rev-vdW-DF2 predicts that the reaction Ru(acac)3* → Ru(acac)2* + acac* on Ru(10-15) precovered with 5.9 O per nm² (1.69 nm² cell, acac: acetylacetonate) (remark: the layer rearranges into a higher form than its reference, and a lower one may exist; the search may have missed a lower arrangement of the layer) has a stretched Ru-O bond length in the TS geometry (bond breaking) of 2.78 Å, an imaginary frequency of the transition state (magnitude, rigid slab) of 137 cm⁻¹, a net atomic Bader charges summed over the adsorbate in the transition state of -0.72 e and a ΔE_ZPE‡ for the forward reaction of -0.04 eV.